Calculated properties

PBEsol on rescaled r2SCAN geometries gives cleavage through a sheet of Nb on Mo sites in the (001) plane of MoSi2 in I4/mmm (C11b structure, 2.44 Nb per nm² or 1 per 4 primitive cells of the plane, neutral cell, cut between atomic planes 1.33 Å apart, with Si outermost on both sides) (remark: not checked against measurements) a change in the rigid work of separation per Nb atom (from the pure crystal's) of -0.11 eV, a peak traction (in rigid separation, estimated at r2SCAN's peak opening) of 35.1 GPa and a relative change in the peak traction (from the pure crystal's, estimated at r2SCAN's peak opening) of -2.0 %.